First-principles data

formula; space group; method; real part of the relative permittivity at 633 nm; imaginary part of the relative permittivity at 633 nm
In3Pd2Ir; Cmmm; r2SCAN; -1.3; 7.7
InPdMgY; F-43m; r2SCAN; -3.8; 6.2
InSr2Ge; Amm2; r2SCAN; 6.5; 18
Mo4NbSc; F-43m; r2SCAN; 0.58; 42
Sr2Ag3Al4Sn; P-4m2; r2SCAN; -2.7; 23
Sn3InPt12; P4/mmm; r2SCAN; 9.0; 45
HfNb2As; Cmcm; r2SCAN; 5.9; 21
IrNi2Hf5; I4/mcm; r2SCAN; -0.35; 21
NiLa2Se; Cmcm; r2SCAN+rVV10; -0.77; 11
AuAg2Mg4; R-3m; r2SCAN; -17; 16
TaHf3B4; Pm; r2SCAN; 9.9; 15
Bi2Sn2Sr; P21/m; r2SCAN+rVV10; -11; 27